{"formula": "K(HF)(H₂PO₄)", "sg": "P2₁/c, monoclinic", "case": "p-type carriers", "xc": "r2SCAN with spin–orbit coupling", "remark": "The holes are so heavy that they may hop rather than move in bands, which the calculation assumes", "absolute Seebeck coefficient S(T = 900 K) at doping level N = 1e+18 cm⁻³ [μV/K]": 895, "absolute Seebeck coefficient S(T = 900 K) at doping level N = 1e+19 cm⁻³ [μV/K]": 697, "absolute Seebeck coefficient S(T = 900 K) at doping level N = 1e+20 cm⁻³ [μV/K]": 499, "absolute Seebeck coefficient S(T = 900 K) at doping level N = 1e+21 cm⁻³ [μV/K]": 300}
{"formula": "rock-salt NaF", "case": "p-type carriers", "xc": "HSE06 with spin–orbit coupling", "remark": "The holes are so heavy that they may hop rather than move in bands, which the calculation assumes", "absolute Seebeck coefficient S(T = 900 K) at doping level N = 1e+18 cm⁻³ [μV/K]": 966, "absolute Seebeck coefficient S(T = 900 K) at doping level N = 1e+19 cm⁻³ [μV/K]": 768, "absolute Seebeck coefficient S(T = 900 K) at doping level N = 1e+20 cm⁻³ [μV/K]": 570, "absolute Seebeck coefficient S(T = 900 K) at doping level N = 1e+21 cm⁻³ [μV/K]": 374}
{"formula": "BaGeO₃", "sg": "P2₁2₁2₁, orthorhombic", "case": "p-type carriers", "xc": "HSE06 with spin–orbit coupling", "remark": "The holes are so heavy that they may hop rather than move in bands, which the calculation assumes", "absolute Seebeck coefficient S(T = 900 K) at doping level N = 1e+18 cm⁻³ [μV/K]": 883, "absolute Seebeck coefficient S(T = 900 K) at doping level N = 1e+19 cm⁻³ [μV/K]": 684, "absolute Seebeck coefficient S(T = 900 K) at doping level N = 1e+20 cm⁻³ [μV/K]": 486, "absolute Seebeck coefficient S(T = 900 K) at doping level N = 1e+21 cm⁻³ [μV/K]": 287}
{"formula": "pyrite-type ZnSe2", "sg": "Pa-3", "case": "electrons", "xc": "r2SCAN with spin–orbit coupling", "remark": "The undoped crystal's own electrons and holes change the coefficient by 10 μV/K or more up to 10¹⁸ per cm³ at 900 K, and the second set's often at heavier doping and lower temperature too. Those values hang on the gap, and on giving electrons and holes the same relaxation time. r2SCAN usually makes a gap too narrow. HSE06 gives these bands a gap of 1.64 eV", "absolute Seebeck coefficient S(T = 900 K) at doping level N = 1e+18 cm⁻³ [μV/K]": -604, "absolute Seebeck coefficient S(T = 900 K) at doping level N = 1e+19 cm⁻³ [μV/K]": -522, "absolute Seebeck coefficient S(T = 900 K) at doping level N = 1e+20 cm⁻³ [μV/K]": -326, "absolute Seebeck coefficient S(T = 900 K) at doping level N = 1e+21 cm⁻³ [μV/K]": -144}